Simulation summary

a free-standing (001) film of 6 cation layers cut from β (C2/m) Ga2O3, indexed on a 12.2 × 3.0 × 5.8 Å cell, 2×1 cell, with 2 × (O replaced by NH) on each face per 37 Å² cell; r2SCAN+rVV10 (remark: not checked against measurements); mean bond length of O bound to 3 cations (at the surface) 1.90 Å; mean Bader charge of O bound to 3 cations (at the surface) -1.30 e; mean bond length of O bound to 4 cations (at the surface) 2.02 Å; mean Bader charge of O bound to 4 cations (at the surface) -1.31 e
low-density a-InGaZnO4 (ρ = 5.53 g/cm³), O atom (bonded to 3 In; 3.35 Å from the defect) at interstitial H (charge -1; as H on metal; nearest metals Zn at 1.6 Å, In at 2.0 Å, Zn at 3.2 Å, Zn at 3.3 Å and In at 3.7 Å); LAK on r2SCAN geometries (remark: such values missed their lab check; a learned potential made the glass; usually not the lowest form at this charge); quadrupole coupling C_Q of ¹⁷O 3.07 MHz
cubic Rh (Fm-3m), substitutional Si dopant; optB86b-vdW on r2SCAN geometries (remark: not checked against measurements); solution energy (against bulk Si) -1.27 eV
orthorhombic Cu3Al (Pmmn), Al vacancy, with lattice parameters ordered a < b; DFT-r2SCAN; relaxation volume (192-site supercell) -5.4 Å³; distance from the vacant site to the nearest Cu atom 2.52 Å
bare Si(100) in the p(2×2) buckled-dimer reconstruction, C atom (in CH3; bonded to 3 H, and to Si of the surface) of reacted AlHMe2 (split into CH4Al (on Si) and CH3 (on Si)), coverage = 0.85/nm2; r2SCAN on r2SCAN+rVV10 geometries (remark: other products may be lower); Bader charge of C (ground state) -0.73 e; Bader charge of C (with the core hole, counting its charge) -1.38 e; adsorbate's gain of Bader electrons with the core hole (which overstates the charge transfer) 0.29
hexagonal wurtzite AlN(0001) slab between the N-terminated (111) surfaces of two HfN electrodes shorted together, film: 8 cation layers, single domain, electrodes: cubic (B1) HfN strained to film, interfaces: abrupt; PBEsol on r2SCAN+rVV10 geometries (remark: not checked against measurements); out-of-plane electric field in the film (negative if it opposes the polarization) 9.0 MV/cm
gas-phase dissociation Mo(MeCp)(CO) → Mo(MeCp) + CO; r2SCAN-D4//ωB97X-D3(BJ) (remark: not checked against measurements; a ground state's spin is unsure); bond dissociation energy at 0 K 2.45 eV
isolated neutral Be–Mg diatomic system, lowest-energy state found, with respect to the isolated atoms; scalar-relativistic r2SCAN (remark: not checked against measurements); interaction energy (2 Å apart) 1.143 eV; interaction energy (2.2 Å apart) 0.469 eV; interaction energy (2.4 Å apart) 0.048 eV; interaction energy (2.6 Å apart) -0.143 eV
amorphous SiO2 with 4.1 OH per nm², carrying the product of O-H* + Mo(cht)(CO)3 → O-Mo(CO)3(cht·H)*, reaction Mo(CO)3(cht·H)* + H2 → Mo(CO)2(cht·H)(H2)* + CO, supercell area 1.45 nm², p_gas = 10 Pa; transition-state theory on HSE06-D3(BJ)//r2SCAN+rVV10 (remark: not checked against measurements; from a constrained structure, not a true saddle; one patch of a glass that a learned potential made; the slab has a lower form; with estimated vibrations); log10 of the net rate per site in s⁻¹, ignoring competing reactions (150 °C) -10.5; log10 of the net rate per site in s⁻¹, ignoring competing reactions (250 °C) -8.1; log10 of the net rate per site in s⁻¹, ignoring competing reactions (350 °C) -6.4; log10 of the net rate per site in s⁻¹, ignoring competing reactions (450 °C) -5.3
Si42C10O64 model of amorphous silicon oxycarbide containing 9 at.% carbon and no hydrogen, one HF molecule, at one supercell's bottleneck, ringed by 10 Si, 1 C and 9 O atoms and centred 2.41 Å from the nearest atom of the empty host, with a closest H–O contact of 1.63 Å; transition-state theory on r2SCAN+rVV10 (remark: not checked against measurements; the glass is a bond-switching model; may hold only below about 10^3 Pa; for the intact gas, which may also react with the glass; one of the path's saddles is unconfirmed, so the barrier may be too low; uncertain by an order of magnitude or more; a real film may be far more permeable); log10 of the permeability in mol/(m s Pa) (that cell's, dilute gas, 25 °C) -12.4
layered hexagonal phase of Ga0.75Sc0.25N with an indium cation fraction of 16.7%, constrained to stay flat, fully relaxed, single Ga28Sc12In8N48 SQS; DFT-PBEsol (remark: the same calculation in HSE06 missed its lab check); theoretical band gap (counting any defect levels) 1.24 eV
cubic SiC (F-43m), under [110] uniaxial tensile stress; DFT-r2SCAN; strain energy (at 30% tensile strain) 744.1 meV/atom; strain energy (at 32.5% tensile strain) 825.2 meV/atom; strain energy (at 35% tensile strain) 904.7 meV/atom; strain energy (at 37.5% tensile strain) 982.1 meV/atom
gas-phase dissociative ionization e⁻ + PCl2(OSiMe3) → PCl2 + OSiMe3⁺ (rearranged) + 2 e⁻; B2GP-PLYP-D3(BJ)//ωB97X-D3(BJ) (remark: not checked against measurements); thermochemical threshold energy at 0 K 10.36 eV
polar orthorhombic (Pca21) HfO2 with Sr on 3.12% of the cation sites and compensating vacancies on 1.56% of the O sites, εxx = εyy = -1% referred to the polar phase's (111) plane, this phase's own lowest-energy orientation, one SQS realization, Hf31SrO63; r2SCAN+rVV10 (remark: not checked against measurements); energy relative to the polar Pca21 film 0.0 meV per formula unit
gaseous V(OiPr)⁻, quartet, anion of: isopropoxovanadium; ωB97X-D3(BJ); Hirshfeld charge on the V atom -0.56 e; Hirshfeld charge on the isopropoxo ligand -0.44 e; Hirshfeld spin population on the V atom 2.97; Hirshfeld spin population on the isopropoxo ligand 0.04
gaseous NiF(dmap), name: (1-dimethylamino-2-propoxo)fluoronickel; ωB97M-V//ωB97X-D3(BJ) (remark: the singlet is spin-contaminated, so the true gap may differ much); electronic energy of the singlet relative to the triplet 0.42 eV
atomic O adsorbed on Al/Ni-terminated NiAl(110) precovered with 8.5 CO per nm², in-plane cell area 0.94 nm²; rev-vdW-DF2 (remark: the surface itself rearranges); shortest bond from adsorbate O to surface Al 1.78 Å; shortest bond from adsorbate O to surface Ni 2.10 Å
Si0.5Ge0.5(100)-(2×1), with one H on each dimer atom, etch step (*Si)GeF3 + HF(g) → *SiH + GeF4(g) (HF breaking the last Ge-Si back bond; once the site has reacted with 2 HF), at a site where one Ge atom starts bonded to F at 1.72, F at 1.74, F at 1.74, Si at 2.39 Å, 1.22 nm² cell; transition-state theory on r2SCAN+rVV10 (remark: this method missed its lab check on barriers; a lower path may exist; one random arrangement of the alloy); log10 of the rate of crossing the barrier in s⁻¹ (from the gas at 1 Torr, per free site, 25 °C) -22.5; log10 of the rate of crossing the barrier in s⁻¹ (from the gas at 1 Torr, per free site, 250 °C) -11.8; log10 of the rate of crossing the barrier in s⁻¹ (from the gas at 1 Torr, per free site, 600 °C) -5.9; log10 of the rate constant of crossing the barrier in s⁻¹ (from the adsorbed state, 25 °C) -19.3; log10 of the rate constant of crossing the barrier in s⁻¹ (from the adsorbed state, 250 °C) -5.8; log10 of the rate constant of crossing the barrier in s⁻¹ (from the adsorbed state, 600 °C) 1.3
P21/c monoclinic HfO2 with cation-site Sc (3.12%) and anion-site H (1.56%), fully relaxed, single Hf31ScO63H SQS; r2SCAN+rVV10 (remark: not checked against measurements); Hill bulk modulus 196 GPa; Hill shear modulus 103 GPa
antipolar orthorhombic (Pbca) HfO2 doped with 12.5 cat.% Dy, charge-compensated by oxygen vacancies on 3.12% of the O sites, fully relaxed, single Hf28Dy4O62 SQS; DFT (LDA) (remark: not checked against measurements); energy relative to the polar Pca21 phase -2.7 meV per formula unit
(2×2)-O_fcc/Ir(111) at θ_O = 0.25, Cl atom (in a molecule with no bond to the surface; bonded to 2 F) of intact adsorbed ClF3, coverage = 0.98/nm2; RPBE ΔSCF on r2SCAN+rVV10 geometries (remark: its lab check passed, but had no case like this; partly dissociated, with a bond stretched by over 18%; at best metastable, as a reacted form is lower; a charge-transfer final state, so the main line may lie higher); core-level Cl 2p3/2 binding energy (from the Fermi level, calibrated to one measured line) 201.02 eV
Ga dangling bond (backed by two As and one O) with added H near the interface of Al2O3 on cation-terminated In0.5Ga0.5As(001), In0.5Ga0.5As side of interface 2 with Al2O3 (lower In0.5Ga0.5As(001) face, cation-terminated), distance 0.3 Å; HISS (remark: one site in one model; shallow levels aren't counted; a lower structure may be missing); stable charge across the gap of In0.5Ga0.5As 0.00 e
the reaction Al(N(CH3)2)2(Cp)* → Al(N(CH3)2)(Cp)* + N(CH3)2* on Al-terminated θ-CuAl2(001); rev-vdW-DF2 (remark: this method missed its lab check); activation barrier from the adsorbed reactant 0.65 eV; energy of the transition state relative to the gas-phase reactant -1.96 eV
B-Ta2O5 (C2/c), substitutional Re impurity at the Ta site; DD-RSH-CAM (remark: spin-orbit coupling matters here, and is left out; less sure for a partly filled d or f shell; a charge may not be stable); transition level above valence band (+1/0) 3.20 eV; transition level below conduction band (+1/0) 2.45 eV; transition level above valence band (0/-1) 3.40 eV; transition level below conduction band (0/-1) 2.25 eV; transition level above valence band (-1/-2) 5.05 eV; transition level below conduction band (-1/-2) 0.60 eV